Simulation summary

| Crystal | System | Theory | Remark | Quadrupole coupling C_Q of ¹⁷O [MHz] | Field-gradient asymmetry η |
|---|---|---|---|---|---|
| amorphous InGaZnO$_{4}$ quenched at 270 K/ps | O atom (bonded to 3 In and 1 Ga; 3.69 Å from the defect) at an O vacancy holding one H (charge +1; as H on metal; the missing O was bonded to 1 In and 2 Zn; nearest metals Zn at 1.8 Å, In at 2.2 Å, Zn at 2.3 Å, In at 2.8 Å and Ga at 3.1 Å) | r²SCAN | such values missed their lab check; a learned potential made the glass; includes a lasting rearrangement of the glass | 2.15 | 0.51 |